Calculated properties

PBEsol gives Si: silicon with 1 C, 2 O and 2 H added, structure 07babc an energy relative to the starting structure of -0.61 eV.